Calculated properties

gaseous VCl3(NHtBu), name: (tert-butylamido)trichlorovanadium
functional: B2GP-PLYP-D3(BJ)//ωB97X-D3(BJ)
remark: not checked against measurements; spin-contaminated
E(neutral) − E(anion) with both at the neutral equilibrium geometry: 2.93 eV
adiabatic EA: 3.48 eV

gaseous V(NtBu)Br3, name: tribromo(tert-butylimido)vanadium
functional: B2GP-PLYP-D3(BJ)//ωB97X-D3(BJ)
remark: not checked against measurements; the double hybrid and the other functionals disagree
E(neutral) − E(anion) with both at the neutral equilibrium geometry: 1.38 eV

gaseous WI6, name: tungsten hexaiodide
functional: CCSD(T)//ωB97X-D3(BJ)
remark: not checked against measurements; the neutral has a lower form; probably a little low, as the bonds to iodine come out too short
E(neutral) − E(anion) with both at the neutral equilibrium geometry: 3.94 eV